Computed values

PBEsol predicts that the (100) surface plane of tetragonal Hf₂PtSi₂ (space group P4/mbm, no. 127) (9.5 Å slab) has a surface energy of 2.16 J/m2. SevenNet-l3i5+D3(BJ) (machine-learned potential) gives the (100) surface plane of tetragonal F₅KRb₄ (space group I4/mmm, no. 139) (7.9 Å slab) a surface energy of 0.51 J/m2. HSE06 predicts that the (101̄0) surface plane of rhombohedral F₂HLi (space group R3̄m, no. 166) (4.3 Å slab) has a surface energy of 0.54 J/m2. PBEsol gives the (110) surface of GaTaO4 (space group C2/m) (10.8 Å film) a surface energy of 0.81 J/m2. HSEsol predicts that the (110) surface plane of monoclinic AlCo₃Si₅ (space group C2/c, no. 15) (9.7 Å slab) (remark: doubtful: it includes the strain energy of another functional's geometry) has a surface energy of 2.49 J/m2. r2SCAN+SOC gives the (101̄0) surface plane of hexagonal Ir₂Mg (space group P6₃/mmc, no. 194) (4.5 Å slab) (remark: doubtful: it includes the strain energy of another functional's geometry) a surface energy of 1.99 J/m2. HSE06 predicts that the (101̄0) surface plane of hexagonal Cu₃MgZn₂ (space group P6₃/mmc, no. 194) (10.8 Å slab) (remark: doubtful: it includes the strain energy of another functional's geometry) has a surface energy of 1.43 J/m2. SevenNet-l3i5 (machine-learned potential) predicts that the (100) surface plane of orthorhombic AlCr₅ (space group Cmmm, no. 65) (8.2 Å slab) has a surface energy of 2.93 J/m2. PBEsol predicts that the (100) surface plane of orthorhombic BiInMg₂ (space group Pmmn, no. 59) (8.0 Å slab) has a surface energy of 0.39 J/m2. SG4 predicts that the (11-20) surface of NiAs-type NbS (space group P63/mmc) (6.5 Å film) (remark: doubtful: it includes the strain energy of another functional's geometry) has a surface energy of 1.28 J/m2. WC predicts that the (112̄0) surface plane of trigonal CdPb₂SeTe₂ (space group P3m1, no. 156) (6.6 Å slab) (remark: doubtful: it includes the strain energy of another functional's geometry) has a surface energy of 0.43 J/m2. PBEsol gives the (110) surface of Sr2CaMg3 (space group P4/mmm) (8.6 Å film) a surface energy of 0.57 J/m2. HSE06 predicts that the (112̄0) surface plane of rhombohedral Au₄In₂Sb (space group R3̄m, no. 166) (9.0 Å slab) (remark: doubtful: it includes the strain energy of another functional's geometry) has a surface energy of 0.47 J/m2. PBEsol gives the (100) surface of BaAl2S4 (space group P4/nbm) (3.8 Å film) a surface energy of 0.28 J/m2. HISS+SOC gives the (001) surface plane of triclinic Ba₂N₃P (space group P1̄, no. 2) (18.8 Å slab) (remark: doubtful: it includes the strain energy of another functional's geometry) a surface energy of 0.88 J/m2. r2SCAN gives the (110) surface plane of tetragonal Cu₄Ni₄Pd (space group I4/mmm, no. 139) (10.7 Å slab) a surface energy of 2.32 J/m2. MACE-MPA-0 (machine-learned potential) predicts that the (110) surface plane of cubic Al₂NiPt (space group Fm3̄m, no. 225) (6.3 Å slab) has a surface energy of 1.14 J/m2. PBEsol gives the (110) surface plane of tetragonal AuFePt₂ (space group P4/mmm, no. 123) (7.8 Å slab) a surface energy of 2.02 J/m2. HSE06 gives the (010) surface of Sc2Pt2Ga3Al (space group Cm) (6.3 Å film) (remark: doubtful: it includes the strain energy of another functional's geometry) a surface energy of 1.74 J/m2. PBEsol gives the (112̄0) surface plane of rhombohedral Au₂BaSn (space group R3̄m, no. 166) (11.9 Å slab) a surface energy of 0.65 J/m2. LDA predicts that the (110) surface of NiCuAl (space group I4mm) (6.2 Å film) (remark: doubtful: it includes the strain energy of another functional's geometry) has a surface energy of 2.01 J/m2. LDA gives the (001) surface plane of monoclinic Ni₂PdSn₄ (space group C2/m, no. 12) (10.1 Å slab) (remark: doubtful: it includes the strain energy of another functional's geometry) a surface energy of 1.31 J/m2. r2SCAN predicts that the (001) surface plane of orthorhombic Al₂AuCa (space group Cmcm, no. 63) (3.5 Å slab) has a surface energy of 1.29 J/m2. r2SCAN+SOC gives the (11-20) surface of TaW2MoP4 (space group P-6m2) (6.5 Å film) (remark: doubtful: it includes the strain energy of another functional's geometry) a surface energy of 2.51 J/m2.